Computed values

We ran revPBE0 on Ba2Sr2CuAgSb2 (P-4m2, #115) (remark: doubtful: it includes the strain energy of another functional's geometry) and found that its energy of mixing from BaSrAgSb and BaSrCuSb in the F-43m structure is 0.630 meV/atom.